Relaxed structures from a DFT study of these cases:
- an O vacancy with added H near the interface of amorphous Al2O3 on monolayer WSe2
- an O vacancy near the interface of amorphous Al2O3 on monolayer WSe2

They can include metastable forms and reference structures, such as a clean host or a free molecule. Learned potentials proposed many of the starting structures, and made any amorphous part.

A periodic cell (Al64H9O99Se32W16, charge +3), relaxed in r2SCAN+rVV10:
220
Lattice="13.1978 0 0 0 11.4296 0 0 0 19.3007" pbc="T T T"
Se 4.266 1.276 1.522
Se 2.607 4.114 1.541
Se 4.277 6.955 1.517
Se 2.61 9.841 1.518
Se 5.927 9.84 1.507
Se 0.972 1.259 1.569
Se 7.584 1.283 1.551
Se 10.859 1.261 1.612
Se 5.928 4.12 1.555
Se 9.209 4.135 1.619
Se 12.493 4.14 1.619
Se 0.951 6.972 1.556
Se 7.585 6.968 1.556
Se 10.858 6.99 1.588
Se 9.224 9.844 1.557
Se 12.502 9.844 1.554
W 2.63 0.321 3.2
W 5.913 0.321 3.184
W 9.201 0.307 3.24
W 12.53 0.306 3.242
W 0.977 3.165 3.238
W 4.263 3.172 3.208
W 7.559 3.171 3.249
W 2.631 6.017 3.2
W 5.918 6.028 3.215
W 0.968 8.891 3.199
W 4.274 8.873 3.163
W 7.561 8.888 3.201
W 10.864 8.889 3.243
W 10.852 3.167 3.275
W 9.218 6.04 3.264
W 12.502 6.042 3.257
Se 2.646 9.834 4.826
Se 5.889 9.848 4.827
Se 10.863 1.23 4.917
Se 0.992 1.258 4.89
Se 4.274 1.265 4.866
Se 7.537 1.255 4.891
Se 2.627 4.125 4.89
Se 5.894 4.128 4.891
Se 9.196 4.126 4.937
Se 12.527 4.12 4.92
Se 0.993 6.988 4.854
Se 4.269 6.989 4.86
Se 7.547 7.001 4.893
Se 10.863 6.998 4.932
Se 9.19 9.834 4.89
Se 12.535 9.827 4.889
H 1.532 7.097 7.044
H 2.426 10.046 7.13
H 11.508 2.722 7.261
H 7.321 8.445 7.31
O 12.687 0.09 7.725
O 6.844 9.198 7.698
H 9.214 6.755 7.827
O 9.209 0.609 8
O 1.568 2.074 8.001
O 1.413 7.147 8.015
O 1.949 9.95 7.971
Al 10.945 0.533 8.121
O 11.611 2.277 8.117
O 7.061 3.157 8.148
O 6.757 5.834 8.069
O 9.321 5.886 8.228
O 12.288 8.665 8.222
O 9.451 9.28 8.159
O 12.136 5.596 8.254
Al 0.209 10.035 8.328
O 6.792 0.353 8.353
O 4.386 1.663 8.409
O 4.309 7.355 8.381
Al 8.124 10.437 8.354
Al 0.054 1.628 8.542
O 4.251 4.446 8.506
Al 7.963 1.71 8.617
Al 5.366 3.103 8.597
Al 7.945 4.758 8.711
Al 5.235 5.902 8.728
Al 12.924 7.037 8.684
Al 5.481 8.689 8.742
Al 10.69 4.987 8.916
O 4.429 10.065 8.972
Al 5.201 0.213 9.088
O 9.494 3.607 9.065
Al 10.825 9.273 9.148
Al 2.761 1.784 9.158
Al 2.735 7.08 9.192
O 11.182 10.981 9.613
Al 2.604 10.007 9.712
O 2.41 5.567 10.037
O 0.709 9.879 10.033
O 2.757 0.291 10.136
O 6.391 8.128 10.129
O 8.028 10.396 10.146
O 13.115 1.498 10.319
Al 3.7 4.339 10.328
O 7.963 1.873 10.447
O 5.343 3.297 10.443
O 0.25 7.131 10.418
O 2.865 8.333 10.44
O 2.54 2.937 10.525
O 7.737 4.645 10.562
O 10.702 5.413 10.627
O 5.042 5.828 10.553
O 11.21 8.35 10.592
O 5.209 0.649 10.774
Al 9.025 3.388 10.813
Al 0.987 5.663 11.131
Al 11.839 0.408 11.198
Al 13.009 8.879 11.231
Al 7.872 8.983 11.222
O 13.181 4.218 11.3
Al 8.57 0.103 11.441
Al 10.449 6.98 11.357
Al 6.29 1.863 11.471
Al 0.955 2.553 11.545
Al 6.186 4.686 11.509
O 10.147 0.85 11.641
Al 5.59 7.553 11.593
Al 3.631 0.525 11.743
O 8.774 7.438 11.652
O 10.296 3.314 12.035
Al 11.548 4.599 12.107
O 12.061 10.223 12.14
Al 2.612 7.827 12.187
O 9.033 9.949 12.313
O 7.163 0.589 12.447
O 6.516 8.947 12.384
O 1.935 6.166 12.537
O 3.574 10.362 12.469
O 1.706 1.015 12.591
O 6.566 3.275 12.6
O 6.432 6.238 12.618
O 1.069 8.685 12.557
O 12.34 1.451 12.723
O 11.514 6.479 12.684
O 4.254 7.537 12.741
O 4.188 1.865 12.847
O 4.386 4.675 12.967
O 1.688 3.43 13.103
Al 8.065 6.769 13.156
Al 10.554 10.011 13.205
Al 10.474 1.796 13.261
O 8.841 5.307 13.528
Al 0.314 0.591 13.723
O 8.664 2.275 13.81
O 12.041 4.173 13.771
Al 2.608 4.964 13.805
Al 2.692 1.945 13.92
Al 5.174 3.152 13.874
Al 5 6.236 13.867
Al 6.833 9.447 14.024
O 10.456 0.051 14.122
Al 7.468 1.022 14.119
Al 8.113 3.91 14.218
Al 3.703 10.302 14.175
Al 0.92 8.957 14.282
Al 0.353 3.583 14.405
Al 11.621 6.998 14.356
O 7.778 7.968 14.427
O 10.751 8.613 14.362
O 0.27 10.54 14.73
O 7.663 10.818 14.749
O 3.128 0.421 14.919
O 6.035 1.754 14.898
O 0.804 1.894 14.921
O 3.56 3.241 14.941
O 6.44 4.291 14.861
O 3.517 6.079 14.869
O 2.604 9.052 14.881
O 5.259 9.805 14.874
O 10.883 2.258 15.013
O 1.264 4.945 15.041
O 13.194 7.627 14.994
Al 11.076 3.994 15.33
O 10.968 5.846 15.527
O 5.778 6.84 15.509
Al 10.443 0.63 15.806
O 9.194 4.068 15.885
O 12.661 3.623 16.24
Al 7.452 7.528 16.177
Al 10.368 8.914 16.152
O 8.72 1.161 16.355
Al 4.287 6.419 16.388
O 9.703 10.44 16.548
Al 8.004 10.858 16.52
O 12.06 0.512 16.584
Al 6.447 4.665 16.596
O 9.282 7.631 16.583
Al 0.001 10.561 16.622
Al 3.011 0.512 16.7
Al 5.904 1.696 16.671
Al 0.11 1.869 16.727
Al 3.482 3.472 16.727
Al 0.749 4.821 16.734
Al 9.52 5.86 16.714
Al 2.804 8.952 16.705
Al 5.502 10.041 16.654
Al 13.187 7.796 16.828
O 7.01 9.146 16.83
O 11.952 9.067 16.896
O 7.658 5.879 16.965
O 6.389 0.084 17.13
O 1.302 0.489 17.115
O 4.163 1.851 17.138
Al 8.735 2.746 17.057
O 4.694 4.78 17.052
O 1.133 9.156 17.089
O 3.805 10.383 17.101
O 6.95 3.046 17.261
O 1.867 3.59 17.326
O 3.679 7.66 17.346
O 0.224 6.257 17.509
O 10.033 2.78 18.207
O 10.362 5.356 18.167
H 11.271 5.674 18.24
O 12.59 2.197 18.428
H 11.581 2.321 18.369
H 10.238 3.74 18.387
H 12.925 2.936 18.963

A periodic cell (Al64H9O99Se32W16, charge +3), relaxed in r2SCAN+rVV10:
220
Lattice="13.1978 0 0 0 11.4296 0 0 0 19.3007" pbc="T T T"
Se 4.342 0.861 1.519
Se 7.651 0.866 1.542
Se 2.682 3.701 1.548
Se 6 3.7 1.548
Se 4.347 6.536 1.502
Se 7.664 6.551 1.536
Se 2.683 9.427 1.508
Se 6.002 9.424 1.497
Se 9.305 9.423 1.542
Se 1.04 0.86 1.558
Se 10.935 0.868 1.619
Se 9.289 3.73 1.602
Se 12.574 3.761 1.643
Se 1.032 6.559 1.562
Se 10.947 6.584 1.602
Se 12.585 9.438 1.555
W 4.352 8.449 3.148
W 1.05 2.758 3.247
W 4.339 2.755 3.209
W 7.64 2.758 3.239
W 2.712 5.607 3.206
W 5.994 5.614 3.2
W 1.048 8.477 3.2
W 7.64 8.464 3.186
W 10.944 8.487 3.244
W 2.701 11.339 3.189
W 5.987 11.33 3.184
W 9.254 11.307 3.227
W 12.624 11.323 3.24
W 10.926 2.795 3.278
W 9.289 5.627 3.255
W 12.591 5.644 3.279
Se 2.734 9.414 4.811
Se 5.964 9.411 4.817
Se 4.347 0.846 4.864
Se 7.61 0.84 4.887
Se 10.91 0.835 4.864
Se 1.078 0.851 4.894
Se 2.708 3.712 4.895
Se 5.974 3.718 4.882
Se 9.262 3.724 4.934
Se 12.607 3.723 4.938
Se 1.086 6.58 4.876
Se 4.356 6.571 4.855
Se 7.617 6.584 4.88
Se 10.932 6.595 4.933
Se 9.258 9.4 4.883
Se 12.623 9.422 4.896
H 2.278 10.24 6.891
H 1.192 7.217 7.061
Al 10.873 0.691 7.35
H 9.294 6.244 7.375
H 7.337 8.616 7.649
O 12.496 0.085 7.705
O 1.817 10.161 7.739
O 6.894 9.469 7.815
O 1.3 2.128 7.914
O 9.634 10.862 7.854
O 11.262 2.265 7.968
O 9.22 5.489 7.967
O 1.071 7.484 8
O 6.644 6.215 8.073
O 4.045 7.641 8.111
O 11.964 8.806 8.209
Al 0.083 10.037 8.177
O 11.921 5.641 8.307
O 4.253 1.994 8.397
O 6.864 3.495 8.351
O 6.946 0.832 8.456
Al 12.917 1.802 8.458
O 4.151 4.885 8.513
Al 5.212 8.988 8.512
Al 7.928 10.807 8.475
O 4.367 10.489 8.645
Al 5.152 3.479 8.709
Al 12.602 7.146 8.706
Al 7.683 5.067 8.794
Al 10.56 4.79 8.944
Al 5.165 6.41 8.885
Al 10.573 9.646 8.94
Al 5.175 0.595 9.023
Al 2.548 7.393 9.04
Al 2.538 2.034 9.069
Al 7.885 2.373 9.232
Al 2.494 10.316 9.417
O 9.241 3.566 9.472
O 5.865 8.072 9.803
O 0.657 9.964 9.839
O 2.139 5.952 9.941
O 9.746 8.444 9.852
O 11.22 10.993 9.938
O 2.624 0.515 10.041
O 13.032 1.849 10.241
Al 3.455 4.711 10.247
O 2.859 8.717 10.222
O 8.225 10.585 10.184
O 2.344 3.245 10.387
H 10.396 11.207 10.426
O 5.046 3.558 10.509
O 12.898 7.32 10.461
O 7.482 5 10.612
O 10.43 5.545 10.628
O 4.79 6.039 10.652
O 5.081 0.712 10.752
O 7.642 1.815 10.83
Al 8.438 9.015 11.145
Al 0.819 6.039 11.187
Al 11.956 0.838 11.254
Al 9.072 4.441 11.315
O 13.127 4.488 11.3
Al 10.702 7.343 11.3
Al 13.07 9.399 11.376
Al 0.859 2.877 11.502
Al 5.628 7.672 11.484
Al 8.431 0.338 11.626
Al 5.873 4.781 11.623
Al 3.452 0.648 11.681
O 10.162 0.943 11.678
Al 6.04 1.776 11.815
O 9.02 7.499 11.92
O 11.41 8.948 11.909
Al 2.892 8.68 12.032
O 6.791 8.939 12.022
O 10.35 3.486 12.14
O 12.816 10.991 12.14
Al 11.614 4.724 12.237
O 3.505 10.39 12.397
O 1.838 1.113 12.543
O 1.859 6.281 12.534
O 1.187 8.869 12.494
O 8.946 10.124 12.508
O 6.347 6.378 12.622
O 6.961 0.432 12.734
O 12.46 1.903 12.72
O 6.49 3.353 12.672
O 11.512 6.467 12.695
O 4.291 7.83 12.659
O 4.297 1.899 12.815
O 4.405 4.825 13.039
O 1.717 3.529 13.074
O 8.64 5.133 13.081
Al 8.016 6.79 13.115
Al 10.494 1.955 13.246
Al 10.576 9.911 13.24
Al 0.309 0.555 13.5
O 8.651 2.23 13.702
Al 2.515 5.177 13.742
Al 7.135 9.652 13.652
Al 4.907 6.509 13.83
Al 2.699 2.019 13.913
O 12.109 4.303 13.88
Al 5.163 3.293 13.982
O 10.712 0.044 14.066
Al 7.979 3.84 14.068
Al 3.824 10.391 14.143
Al 11.643 7.057 14.345
Al 1.036 8.962 14.254
Al 7.545 1.012 14.354
Al 0.397 3.575 14.388
O 7.775 8.021 14.355
O 10.754 8.641 14.503
O 5.451 9.94 14.638
O 0.388 10.557 14.691
O 3.458 6.244 14.848
O 2.742 9.107 14.814
O 7.837 10.772 14.831
O 3.244 0.486 14.864
O 0.887 1.896 14.865
O 6.463 4.36 14.897
O 0.052 7.659 14.95
O 6.088 1.844 14.981
O 10.862 2.315 15.007
O 3.603 3.234 14.975
O 1.31 4.928 15.079
Al 11.107 4.048 15.365
O 10.922 5.914 15.512
O 5.729 6.983 15.482
Al 10.544 0.646 15.746
O 9.154 4.135 15.749
Al 7.43 7.631 16.105
O 8.704 1.204 16.176
O 12.687 3.608 16.278
Al 10.424 8.968 16.255
Al 4.279 6.45 16.371
Al 5.63 10.126 16.434
O 12.157 0.536 16.522
Al 0.1 10.583 16.534
Al 3.105 0.524 16.642
Al 6.486 4.699 16.618
O 9.271 7.719 16.625
Al 2.902 8.957 16.643
Al 8.09 10.848 16.581
Al 5.95 1.753 16.744
Al 0.215 1.864 16.67
Al 3.502 3.487 16.742
Al 0.769 4.819 16.748
Al 9.49 5.944 16.691
O 9.812 10.537 16.656
Al 0.065 7.817 16.788
Al 8.782 2.786 16.914
O 7.643 5.972 16.91
O 12.039 9.091 16.933
O 7.051 9.202 16.859
O 4.717 4.811 17.026
O 1.226 9.171 16.997
O 3.938 10.383 16.952
O 6.467 0.133 17.117
O 1.408 0.489 17.071
O 4.206 1.874 17.185
O 7.02 3.1 17.299
O 1.891 3.592 17.36
O 3.622 7.623 17.384
O 0.229 6.273 17.487
O 10.1 2.717 18.044
O 10.312 5.32 18.113
H 11.216 5.653 18.201
H 11.72 2.215 18.329
H 10.292 3.66 18.288
O 12.714 2.093 18.415
H 13.037 2.849 18.93

A periodic cell (Al64H9O99Se32W16, charge +1), relaxed in r2SCAN+rVV10:
220
Lattice="13.1978 0 0 0 11.4296 0 0 0 19.3007" pbc="T T T"
Se 3.822 6.663 1.538
Se 5.476 9.545 1.535
Se 0.541 0.949 1.615
Se 3.817 0.971 1.562
Se 7.135 0.982 1.574
Se 10.434 0.977 1.596
Se 2.165 3.818 1.572
Se 5.476 3.82 1.567
Se 8.775 3.839 1.592
Se 12.063 3.853 1.631
Se 0.51 6.683 1.578
Se 7.134 6.676 1.554
Se 10.424 6.708 1.603
Se 2.168 9.541 1.552
Se 8.787 9.552 1.562
Se 12.07 9.555 1.576
W 2.192 0.005 3.245
W 5.468 0.015 3.218
W 8.779 0.016 3.244
W 3.822 2.874 3.239
W 7.124 2.889 3.248
W 2.179 5.726 3.226
W 5.474 5.732 3.223
W 0.525 8.592 3.232
W 3.828 8.573 3.195
W 7.121 8.589 3.208
W 12.079 0.015 3.263
W 0.534 2.875 3.265
W 10.415 2.881 3.267
W 8.773 5.742 3.252
W 12.068 5.75 3.273
W 10.426 8.605 3.253
Se 0.544 0.963 4.912
Se 3.834 0.968 4.905
Se 7.112 0.97 4.891
Se 10.419 0.969 4.924
Se 2.184 3.835 4.918
Se 5.468 3.837 4.907
Se 8.763 3.838 4.927
Se 12.074 3.833 4.937
Se 0.541 6.687 4.902
Se 3.826 6.681 4.878
Se 7.111 6.7 4.893
Se 10.416 6.708 4.925
Se 2.201 9.511 4.88
Se 5.46 9.53 4.865
Se 8.751 9.535 4.89
Se 12.085 9.543 4.919
H 1.488 7.741 7.024
H 6.547 0.529 7.235
H 1.695 11.351 7.198
H 9.568 6.228 7.374
O 12.258 0.691 7.742
H 7.303 8.106 7.81
O 6.934 9.023 7.781
O 1.47 10.647 7.823
O 1.474 2.156 7.9
O 9.501 5.442 7.923
O 9.619 10.459 7.892
O 1.383 7.725 7.988
O 4.229 7.364 8.141
O 6.602 0.191 8.151
Al 10.503 0.662 8.222
O 6.91 6.082 8.185
O 7.241 3.262 8.307
O 12.03 6.156 8.309
O 12.153 9.069 8.323
O 4.416 1.862 8.376
O 11.829 3.397 8.386
Al 7.927 10.407 8.431
Al 13.031 2.215 8.454
O 4.479 4.606 8.536
Al 5.254 8.783 8.519
O 4.236 10.199 8.551
Al 12.987 10.68 8.604
Al 5.533 3.215 8.725
Al 12.913 7.5 8.707
Al 10.997 4.847 8.84
Al 8.021 4.904 8.82
Al 5.386 6.185 8.923
Al 2.701 1.988 9.047
Al 4.943 0.31 9.061
Al 8.625 2.283 9.058
Al 2.726 7.285 9.061
Al 10.619 9.527 9.075
Al 2.432 10.238 9.347
O 9.44 3.762 9.558
O 11.37 11.063 9.711
O 2.329 5.776 9.823
O 5.911 7.98 9.898
O 9.777 8.293 9.901
O 2.899 0.423 9.967
O 0.747 10.113 10.024
O 8.138 10.396 10.149
O 0.029 1.709 10.218
Al 3.628 4.556 10.171
O 2.913 8.64 10.219
O 2.547 3.124 10.416
O 0.228 7.441 10.441
O 7.845 1.646 10.495
O 5.429 3.263 10.527
O 5.237 0.534 10.747
O 7.648 4.986 10.663
O 10.702 5.551 10.655
O 4.931 5.801 10.658
Al 1.051 5.958 11.107
Al 12.002 0.731 11.166
Al 8.558 8.955 11.203
O 0.118 4.436 11.259
Al 9.296 4.465 11.265
Al 10.739 7.265 11.301
Al 8.632 0.241 11.437
Al 0.05 9.2 11.385
Al 6.304 1.788 11.48
Al 0.945 2.756 11.509
O 10.289 0.986 11.643
Al 6.078 4.683 11.596
Al 5.802 7.648 11.575
Al 3.62 0.547 11.698
O 11.549 8.819 11.703
O 9.121 7.44 12.006
Al 3.03 8.588 12.024
O 6.934 8.91 12.14
O 10.502 3.49 12.166
Al 11.794 4.718 12.184
O 12.668 10.818 12.261
O 9.253 10.13 12.361
O 3.679 10.288 12.425
O 7.159 0.481 12.525
O 1.933 0.942 12.536
O 2.094 6.199 12.457
O 12.636 1.843 12.637
O 6.686 3.247 12.647
O 6.494 6.314 12.648
O 1.357 8.85 12.568
O 11.733 6.464 12.663
O 4.426 7.731 12.68
O 4.345 1.832 12.807
O 4.576 4.704 13.03
O 1.847 3.423 13.052
O 8.802 5.085 13.137
Al 10.923 9.994 13.059
Al 10.63 1.926 13.225
Al 8.153 6.709 13.192
Al 0.369 0.481 13.491
Al 2.684 5.077 13.698
O 8.805 2.189 13.788
O 12.281 4.277 13.834
Al 5.066 6.376 13.836
Al 7.203 9.522 13.793
Al 2.791 1.917 13.894
Al 5.259 3.137 13.907
Al 8.019 3.748 13.926
O 10.868 0.073 14.045
Al 7.597 0.968 14.135
Al 3.959 10.327 14.17
Al 11.857 7.048 14.3
Al 1.211 8.946 14.309
Al 0.536 3.52 14.37
O 7.917 7.963 14.413
O 11.017 8.669 14.372
O 5.58 9.873 14.704
O 0.532 10.524 14.726
O 3.617 6.144 14.84
O 7.951 10.803 14.762
O 3.374 0.413 14.889
O 0.998 1.831 14.852
O 6.207 1.756 14.922
O 6.6 4.28 14.866
O 2.904 9.059 14.881
O 11.049 2.307 14.981
O 3.723 3.15 14.952
O 1.468 4.879 15.026
O 0.258 7.616 14.964
Al 11.269 4.046 15.323
O 11.147 5.927 15.485
O 5.898 6.886 15.494
Al 10.696 0.635 15.727
O 9.445 4.152 15.898
Al 10.602 8.92 16.119
O 12.857 3.594 16.237
Al 7.613 7.575 16.161
O 8.98 1.177 16.353
Al 4.429 6.392 16.364
Al 5.782 10.096 16.504
O 9.967 10.458 16.527
Al 8.276 10.881 16.526
O 12.29 0.512 16.556
Al 6.657 4.672 16.575
O 9.46 7.672 16.555
Al 0.231 10.557 16.559
Al 3.251 0.497 16.665
Al 6.13 1.728 16.696
Al 0.338 1.846 16.671
Al 3.67 3.441 16.709
Al 0.947 4.793 16.702
Al 9.712 5.897 16.689
Al 3.052 8.931 16.702
Al 0.221 7.783 16.792
O 7.221 9.174 16.847
O 7.825 5.927 16.934
O 12.186 9.047 16.894
Al 8.999 2.792 16.993
O 4.883 4.757 17.009
O 1.372 9.149 17.043
O 4.088 10.359 17.018
O 6.641 0.113 17.094
O 1.548 0.482 17.096
O 4.384 1.836 17.165
O 7.193 3.07 17.255
O 2.066 3.575 17.331
O 3.797 7.58 17.38
O 0.437 6.239 17.475
O 10.258 2.818 18.204
O 10.561 5.417 18.155
H 11.47 5.735 18.221
H 11.82 2.356 18.338
O 12.823 2.188 18.397
H 10.45 3.777 18.385
H 0.002 2.918 18.908

A periodic cell (Al64H9O99Se32W16, charge +1), relaxed in r2SCAN+rVV10:
220
Lattice="13.1978 0 0 0 11.4296 0 0 0 19.3007" pbc="T T T"
Se 4.081 1.082 1.532
Se 7.395 1.091 1.526
Se 2.433 3.931 1.542
Se 5.737 3.928 1.536
Se 4.09 6.774 1.51
Se 7.399 6.782 1.521
Se 2.433 9.655 1.523
Se 5.737 9.656 1.501
Se 9.046 9.656 1.526
Se 12.335 9.666 1.546
Se 0.809 1.063 1.584
Se 10.692 1.081 1.565
Se 9.029 3.95 1.568
Se 12.329 3.967 1.602
Se 0.781 6.799 1.554
Se 10.688 6.817 1.569
W 2.458 0.117 3.217
W 5.739 0.13 3.184
W 9.028 0.127 3.203
W 12.339 0.127 3.23
W 0.804 2.985 3.234
W 4.085 2.984 3.209
W 7.383 2.984 3.214
W 10.671 2.985 3.231
W 2.452 5.835 3.2
W 5.742 5.839 3.192
W 9.037 5.853 3.222
W 12.329 5.868 3.241
W 0.792 8.712 3.206
W 4.093 8.687 3.166
W 7.381 8.696 3.173
W 10.688 8.713 3.22
Se 4.101 6.794 4.849
Se 5.727 9.649 4.83
Se 9.007 9.645 4.85
Se 0.803 1.072 4.885
Se 4.106 1.076 4.874
Se 7.377 1.074 4.871
Se 10.665 1.073 4.885
Se 2.451 3.942 4.891
Se 5.734 3.942 4.875
Se 9.02 3.94 4.892
Se 12.337 3.942 4.888
Se 0.81 6.803 4.862
Se 7.375 6.81 4.863
Se 10.674 6.818 4.901
Se 2.469 9.628 4.856
Se 12.342 9.656 4.888
H 1.318 7.538 7.027
H 1.612 11.154 7.091
H 9.416 6.249 7.407
O 12.162 0.675 7.774
H 12.503 4.215 7.761
H 7.206 8.082 7.838
O 6.844 8.998 7.799
O 1.359 10.586 7.83
O 1.407 2.187 7.944
O 9.52 10.414 7.879
O 9.383 5.462 7.958
O 1.245 7.642 7.994
O 4.113 7.362 8.123
O 6.62 0.219 8.231
Al 10.388 0.57 8.236
O 6.799 6.051 8.181
O 7.162 3.253 8.325
O 11.978 3.563 8.267
O 11.957 6.068 8.304
O 12.014 9.005 8.305
O 4.322 1.83 8.39
Al 7.8 10.439 8.429
Al 12.996 2.102 8.492
O 4.378 4.584 8.538
Al 5.15 8.793 8.51
O 4.143 10.222 8.579
Al 12.876 10.592 8.598
Al 5.436 3.182 8.71
Al 12.788 7.457 8.73
Al 7.895 4.875 8.818
Al 10.814 4.894 8.931
Al 5.272 6.183 8.913
Al 5.059 0.295 8.96
Al 8.498 2.216 9.042
Al 2.648 1.941 9.078
Al 2.62 7.268 9.051
Al 10.48 9.48 9.076
Al 2.352 10.239 9.354
O 9.438 3.689 9.522
O 11.276 10.998 9.713
O 2.226 5.764 9.838
O 5.782 7.933 9.873
O 9.753 8.192 9.927
O 2.673 0.415 10.029
O 0.631 10.034 10.008
O 13.052 1.715 10.238
Al 3.529 4.536 10.175
O 2.803 8.618 10.208
O 8.222 10.331 10.156
O 2.458 3.1 10.44
O 7.791 1.635 10.547
O 5.353 3.235 10.518
O 0.043 7.378 10.474
O 5.105 0.531 10.704
O 7.589 4.908 10.652
O 10.611 5.504 10.683
O 4.85 5.767 10.658
Al 0.944 5.918 11.128
Al 11.903 0.661 11.198
Al 8.498 8.871 11.204
O 0.018 4.382 11.267
Al 9.211 4.385 11.282
Al 10.69 7.224 11.347
Al 13.141 9.183 11.416
Al 8.531 0.188 11.453
Al 6.193 1.743 11.469
Al 0.876 2.705 11.548
Al 5.704 7.59 11.55
Al 5.99 4.634 11.593
Al 3.518 0.53 11.666
O 10.195 0.865 11.699
O 11.437 8.803 11.789
O 9.058 7.367 12.02
Al 2.951 8.592 12.008
O 6.86 8.833 12.083
O 10.427 3.413 12.163
Al 11.716 4.649 12.227
O 12.626 10.788 12.26
O 3.58 10.277 12.41
O 7.046 0.406 12.526
O 1.823 0.947 12.537
O 1.977 6.134 12.479
O 9.055 10.023 12.504
O 6.595 3.195 12.649
O 6.409 6.262 12.635
O 1.273 8.798 12.565
O 12.522 1.787 12.668
O 11.656 6.402 12.695
O 4.328 7.695 12.653
O 4.254 1.801 12.803
O 4.489 4.667 13.027
O 1.75 3.393 13.083
O 8.714 5.017 13.126
Al 10.781 9.921 13.14
Al 8.064 6.651 13.194
Al 10.552 1.856 13.259
Al 0.285 0.44 13.511
Al 2.589 5.035 13.718
Al 7.275 9.532 13.691
O 8.713 2.129 13.798
Al 4.971 6.353 13.82
Al 2.708 1.879 13.9
Al 5.165 3.105 13.906
Al 7.924 3.689 13.927
O 12.192 4.215 13.869
O 10.793 0.01 14.085
Al 7.481 0.926 14.134
Al 3.912 10.297 14.148
Al 11.781 6.996 14.336
Al 1.147 8.898 14.311
Al 0.455 3.478 14.415
O 7.859 7.929 14.393
O 10.928 8.605 14.427
O 5.546 9.863 14.641
O 0.46 10.474 14.732
O 3.531 6.111 14.833
O 7.89 10.794 14.792
O 3.295 0.374 14.876
O 6.112 1.724 14.927
O 0.916 1.787 14.876
O 6.517 4.239 14.866
O 2.847 9.022 14.86
O 10.958 2.253 15.009
O 3.633 3.116 14.956
O 0.187 7.572 14.978
O 1.384 4.84 15.064
Al 11.182 3.99 15.362
O 11.068 5.873 15.514
O 5.812 6.86 15.47
Al 10.621 0.583 15.77
O 9.361 4.109 15.918
Al 7.53 7.548 16.139
Al 10.531 8.866 16.176
O 12.774 3.544 16.268
O 8.924 1.131 16.413
Al 4.353 6.351 16.353
Al 5.731 10.069 16.435
O 12.226 0.46 16.573
Al 6.576 4.627 16.575
O 9.374 7.628 16.577
O 9.896 10.407 16.563
Al 0.17 10.507 16.568
Al 8.206 10.846 16.553
Al 3.184 0.445 16.653
Al 6.05 1.689 16.704
Al 0.275 1.794 16.7
Al 3.584 3.397 16.715
Al 0.862 4.744 16.739
Al 9.618 5.856 16.706
Al 2.998 8.887 16.681
Al 0.164 7.737 16.808
O 7.15 9.141 16.838
O 7.731 5.894 16.919
O 12.125 8.997 16.926
Al 8.923 2.751 17.019
O 4.799 4.715 17.002
O 1.317 9.103 17.033
O 4.038 10.311 16.98
O 6.564 0.077 17.092
O 1.486 0.427 17.104
O 4.303 1.794 17.163
O 7.114 3.031 17.262
O 1.979 3.511 17.348
O 3.707 7.525 17.373
O 0.354 6.194 17.503
O 10.204 2.793 18.206
O 10.461 5.389 18.18
H 11.37 5.713 18.237
H 11.739 2.295 18.343
O 12.742 2.118 18.42
H 10.393 3.753 18.387
H 13.105 2.857 18.93
